First-principles data

Q: What does DFT (r2SCAN) give for the (311) facet of dysprosium platinum antimonide DyPtSb [F-43m] (top layer Pt, then Sb and, on the other side, top layer Dy, then Sb)?
A: The mean surface energy is 1.49 J/m² and the mean tensile surface stress averaged over directions is 0.5 N/m.

Task: estimate the hybrid DFT (HSE06) result for the (110) facet of CsYP2O7 [P2_1/c] (top layer O, then CsO and Cs, from the bulk band edges).
Answer: ionization energy 7.47 eV

Q: What does DFT (r2SCAN) give for the (110) facet of intermetallic Fe3Ga4 [C2/m] (top layer a half layer of Fe, then a half layer of Fe and Ga)?
A: The tensile surface stress averaged over directions is 1.7 N/m.

Q: What does DFT (r2SCAN) give for the (10-10) facet of potassium iridium fluoride K2IrF6 [P-3m1] (top layer KF, then 2 F)?
A: The moment within spheres of topmost atoms (Ir) is 0.50 μB.

Task: estimate the hybrid DFT (HSE06) result for the (111) facet of Mg2(BO3)F [Pnma] (top layer a half layer of Mg2B2O6, then F, from the bulk band edges).
Answer: electron affinity 1.16 eV

Task: estimate the DFT (r2SCAN) result for the (121) facet of strontium magnesium germanide Sr3MgGe2 [Ibam] (top layer Sr, then Sr and SrMg).
Answer: outer atoms move out from slab middle (Sr) -0.80 Å

Q: What does r2SCAN+U give for the (01-1) facet of iron oxide Fe7O8 [P-1] (top layer Fe3O4, then Fe4O4 and, on the other side, top layer Fe4O4, then Fe3O4)?
A: The mean surface energy is 0.79 J/m² and the mean tensile surface stress averaged over directions is 2.0 N/m.

Q: What does r2SCAN with HSE06 band edges give for the Zn_Be defect in zinc beryllium sulfide Zn4BeS5 [I-4m2] (at the chemical potential limit most favorable to the defect) (remark: Its formation energy is below zero at every Fermi level, so either the crystal takes up this defect in bulk, or a competing phase that would limit it isn't listed)?
A: The formation energy with Fermi level in mid gap is -0.23 eV.

Task: estimate the DFT (r2SCAN) result for the (10-10) surface of HoAgSn [P63mc] (ending in half a plane of Ho over AgSn).
Answer: outer atoms move out from slab middle (Ho) -0.50 Å

Q: What does r2SCAN with HSE06 band edges give for the v_Sr defect in BaSr2AlO4F [I4/mcm] (remark: further charges may be stable)?
A: The emission width at 300 K (electron capture at charge -1) is 0.71 eV.

Task: estimate the r2SCAN+rVV10 result for C18H26K2N2O4S4 [P-1].
Answer: exfoliation energy without relaxing the layer 25.6 meV/Å², layer spacing in the crystal 6.05 Å and shortest contact between layers 1.77 Å

Q: What does r2SCAN with HSE06 band edges give for the H_i defect in magnesium zinc oxide MgZnO2 [R-3m] (at the chemical potential limit most favorable to the defect) (remark: further charges may be stable)?
A: The formation energy with Fermi level in mid gap is 1.36 eV.